{"compound": "AgAl5", "space_group": "P2/m", "method": "PBE", "volume per atom [Å^3/atom]": 16.8}
{"compound": "HfNbC", "space_group": "R3m", "method": "AM05", "remark": "doubtful: it includes the strain energy of another functional's geometry", "E_form [eV per atom]": -0.59}
{"compound": "GeVW", "space_group": "I4mm, No. 107", "method": "SevenNet-l3i5 (machine-learned potential)", "remark": "without LO-TO splitting", "maximum zone-center phonon frequency (no LO-TO splitting) [1/cm]": 222}
{"compound": "GeLaLi", "space_group": "P63mc, No. 186", "method": "PBEsol", "remark": "doubtful", "electronic density of states near the Fermi level (within about 0.2 eV) [states/eV per atom]": 0.127}